DFT results

HSE06 on r2SCAN geometries predicts that an O atom (of a hydroxyl; neighbours Zn at 1.94 Å (which has 4 O), Ga at 2.02 Å (5 O); H at 0.964 Å; 0.96 Å from the defect) at interstitial H (charge -1; as a hydroxyl; nearest metals Zn at 2.4 Å, Zn at 2.4 Å, Ga at 2.5 Å, In at 2.9 Å and Ga at 2.9 Å) in low-density a-InGaZnO₄ (ρ = 5.53 g/cm³) (remark: such values missed their lab check; a learned potential made the glass; metals trap two of the electrons, and in HSE06 such forms are almost never as stable as charge +1; includes a lasting rearrangement of the glass; the sign means little, as η is near 1) has a C_Q(¹⁷O) of 6.69 MHz and a quadrupolar asymmetry parameter η_Q of 0.82.